PBEsol gives V4Rh(001) (space group C2/m) (7.9 Å thick film) a surface energy of 3.13 J/m2.

r2SCAN predicts that NbMo4(100) (space group I4/m) (7.1 Å thick film) has a surface energy of 3.27 J/m2.

SCAN predicts that Mg3SSe2(100) (space group Immm) (9.5 Å thick film) (remark: doubtful: it includes the strain energy of another functional's geometry) has a surface energy of 0.93 J/m2.

LDA predicts that RhCo4Ga5(110) (space group P4/mmm) (4.1 Å thick film) (remark: doubtful: it includes the strain energy of another functional's geometry) has a surface energy of 2.09 J/m2.

r2SCAN predicts that the (10-11) surface plane of SrO (strontia) (space group P6_3/mmc) (6.0 Å thick film) has a surface energy of 1.04 J/m2.

HSE06 predicts that Co3Cu(110) (space group P4/mmm) (7.0 Å thick film) (remark: doubtful: it includes the strain energy of another functional's geometry) has a surface energy of 1.69 J/m2.

HSE06 gives TaRh2(010) (space group Cmcm) (11.9 Å thick film) (remark: doubtful: it includes the strain energy of another functional's geometry) a surface energy of 2.76 J/m2.

SevenNet-0 (machine-learned potential) predicts that Mg2TaN3(110) (space group C2/c) (9.9 Å thick film) has a surface energy of 1.27 J/m2.

HSE06 predicts that Ti3Nb2Al2(0001) (space group R-3m) (13.3 Å thick film) (remark: doubtful: it includes the strain energy of another functional's geometry) has a surface energy of 2.53 J/m2.

PET-OMAD-S (machine-learned potential) predicts that Pd6CuAl2(100) (space group Fmmm) (6.0 Å thick film) has a surface energy of 1.71 J/m2.

PBEsol+U gives Ag2Cu3F8(110) (space group C2/m) (10.2 Å thick film) (remark: doubtful: it includes the strain energy of another functional's geometry) a surface energy of 0.00 J/m2.

BLYP predicts that the (100) surface plane of AlSb (aluminum antimonide) (space group P4_2/mnm) (7.5 Å thick film) (remark: doubtful: it includes the strain energy of another functional's geometry) has a surface energy of 0.19 J/m2.

HISS predicts that the (11-20) surface of Sc2AsSe (space group R-3m) (3.8 Å film) (remark: doubtful: it includes the strain energy of another functional's geometry) has a surface energy of 1.09 J/m2.

LDA predicts that Cu4ZnAl(010) (space group C2/m) (5.2 Å thick film) (remark: doubtful: it includes the strain energy of another functional's geometry) has a surface energy of 2.17 J/m2.

PBEsol predicts that Sr2Pt3Zn6(10-10) (space group P-62m) (20.0 Å thick film) has a surface energy of 0.98 J/m2.

PBEsol gives BaPd4B(001) (space group Pnma) (6.0 Å thick film) a surface energy of 1.10 J/m2.